First-principles data

| crystal | system | method | remark | kt² [%] |
|---|---|---|---|---|
| wurtzite ZnO alloyed with Be at 25% of the cation sites | (0001) film, in-plane biaxial strain -1%, a single quasi-random Zn₃₆Be₁₂O₄₈ configuration | r2SCAN+rVV10 | not checked against measurements | 3.5 |
| wurtzite Al0.75Sc0.25N with La on 8.33% of the cation sites | (0001) film at -1% biaxial strain, one quasi-random Al32Sc12La4N48 cell | DFT (r2SCAN) | the same calculation in r2SCAN+rVV10 missed its lab check | 11.5 |
| wurtzite AlN alloyed with Be and Zr at 4.17% and 4.17% of the cation sites, respectively | zero pressure, one Al₄₄Be₂Zr₂N₄₈ SQS | DFT-PBEsol | the same calculation in r2SCAN+rVV10 missed its lab check | 9.0 |
| wurtzite GaN with 41.7% Sc on the cation sublattice, the Sc atoms filling neighboring basal planes in turn | fully relaxed Ga₂₈Sc₂₀N₄₈ supercell | hybrid DFT (HSE06) | not checked against measurements | 4.0 |
| wurtzite-phase ZnO with an uncompensated oxygen vacancy concentration of 6.25% of O sites | fully relaxed Zn₄₈O₄₅ supercell | hybrid DFT (HSE06) | not checked against measurements | 5.2 |
| wurtzite GaN alloyed with Sr and Zr at 25% and 25% of the cation sites, respectively | zero pressure, one Ga₂₄Sr₁₂Zr₁₂N₄₈ SQS | DFT-PBEsol | not checked against measurements | 12.7 |
| wurtzite AlN with Zn on 8.33% of the cation sites and O on 8.33% of the anion sites | stress-free, one quasi-random Al44Zn4N44O4 cell | hybrid DFT (HSE06) | the same calculation in r2SCAN+rVV10 missed its lab check | 6.7 |